DFT results

- SnHfSr2O6 (P4/mmm, #123): SevenNet-l3i5 (machine-learned potential) cell volume per atom 14.0 Å³ per atom
- LiMg14BiO16 (P4/mmm): PET-OMat-S (machine-learned potential) cell volume per atom 10.3 Å³ per atom
- CuSn2CdO4 (P4mm, #99), at p = 1 GPa: rev-vdW-DF2 cell volume per atom 15.8 Å³ per atom
- RuSiS4 (Cmmm, #65): PET-OMat-S (machine-learned potential) cell volume per atom 17.4 Å³ per atom